Calculated properties

A free-standing 2D crystal of ZrMoS4 [Pmmn, orthorhombic] (1 layer) was studied in PBE+D3(BJ), where its vacuum work function equals 6.14 eV.
Within r²SCAN, substitutional Ga on the Ge site (site 2 of 5) in ordered Ge0.625Si0.375 [P3m1, trigonal] (5% Ga) is found to have a calculated maximum gap around the Fermi energy of 0.366 eV and a calculated energy of the lowest unoccupied state relative to the highest occupied state of 0.000 eV.